First-principles data

According to r2SCAN, ThCr2Si2-type YIr2Si2 has a color coordinate L* of 74, an a* value of 4, a b* value of 4 and a chroma C* of 6. At the r2SCAN level, TiNiCuGa (F-43m) shows a Ni–Ga nearest-neighbor distance of 2.55 Å, a Ti–Cu nearest-neighbor distance of 2.55 Å and a Ti–Ni nearest-neighbor distance of 2.55 Å. At the r2SCAN level, HfZr3N (Pm-3m, cubic) shows a heat of formation of -0.78 eV/atom. According to r2SCAN, V3MnRu4 (R-3m, rhombohedral) has an average Bader volume of V of 9.2 Å3, an average Bader volume of Mn of 10.4 Å3 and an average Bader volume of Ru of 17.3 Å3. According to r2SCAN, Ag5S2F2 (C2/m, monoclinic) has an electronic density of states at the Fermi level N(EF) of 0.19 per eV per atom. At the r²SCAN+rVV10 level, C11H12Cl2 (P-1, triclinic) shows an average Bader volume of C of 9.9 Å3, an average Bader volume of H of 6.5 Å3 and an average Bader volume of Cl of 28.4 Å3. At the r2SCAN level, LaSc3Co (Pm-3m, cubic) shows an orbital-resolved DOS at EF for La 5d (eV⁻¹ per La atom) of 1.30, an orbital-resolved DOS at EF for La 4f (eV⁻¹ per La atom) of 0.14, an orbital-resolved DOS at EF for Sc 3d (eV⁻¹ per Sc atom) of 0.81 and an orbital-resolved DOS at EF for Co 3d (eV⁻¹ per Co atom) of 0.43. At the r2SCAN level, CoRuIr2 (P4/mmm, tetragonal) shows an atomic volume of 13.3 Å^3/atom. At the r2SCAN level, EuYSi2O7 (C2, monoclinic) shows an atomic volume of 13.3 Å^3/atom. According to r2SCAN, Tl3Zn2F7 (I4/mmm, tetragonal) has a heat of formation of -2.27 eV/atom. According to r2SCAN, Mo4Fe3 (P6/mmm) has a ⟨ε2^inter⟩ (800–2500 nm) of 83. At the r2SCAN level, Ho2FeGa8 (P4/mmm) shows a bulk modulus K of 81 GPa.